Calculated properties

Within r2SCAN+rVV10, a (0001) slab of TlInSe₂ (thallium indium diselenide) [R3̄m] is found to have a surface energy per unit area of 0.34 J/m^2.
a rhombohedral elemental mercury(213̄1) slab was studied in r2SCAN+rVV10 (remark: perhaps lowered by a distortion), where its surface energy per unit area equals 0.50 J/m^2.
Within r2SCAN, a CrB-type nickel monoboride(110) slab (no spin) is found to have a surface energy per unit area of 2.05 J/m^2.
an OsLa(202̄1) slab [P6₃/mmc] was studied in LDA, where its surface energy per unit area equals 1.51 J/m^2.